Simulation summary

| Compound | Case | Functional | Remark | Result |
|---|---|---|---|---|
| amorphous Co75Y25 | - | r²SCAN | a learned potential made the glass | harmonic lattice specific heat CV at 100 K 0.240 J/(g K); harmonic lattice specific heat CV at 150 K 0.301 J/(g K); harmonic lattice specific heat CV at 200 K 0.330 J/(g K); harmonic lattice specific heat CV at 250 K 0.345 J/(g K); harmonic lattice specific heat CV at 300 K 0.354 J/(g K); harmonic lattice specific heat CV at 400 K 0.363 J/(g K) |
| non-crystalline Si33.33O66.67 | gold substitutional on silicon | HSE | this method failed its lab check; a learned potential made the glass; HSE06 spreads holes too much in silica | site-to-site standard deviation of the ε(0/-1) transition level relative to the valence band maximum 0.15 eV; site-to-site standard deviation of the ε(-1/-2) transition level relative to the valence band maximum 0.52 eV |
| non-crystalline 71.8HfO2·28.2Al2O3 | - | r2SCAN+rVV10 | a learned potential made the glass; this method failed its lab check; its conductivities tend to be low | κAF(100 K) 0.379 W/(m·K); κAF(150 K) 0.562 W/(m·K); κAF(200 K) 0.709 W/(m·K); κAF(250 K) 0.821 W/(m·K); κAF(400 K) 1.01 W/(m·K); κAF(500 K) 1.07 W/(m·K) |
| non-crystalline Hf0.6Sc0.3Al0.1O1.075N0.483 | - | r2SCAN+rVV10 | a learned potential made the glass; this method failed its lab check; its conductivities tend to be low | Allen–Feldman thermal conductivity κAF at 300 K 0.822 W/(m·K); thermal diffusivity coefficient at 300 K 0.332 mm²/s |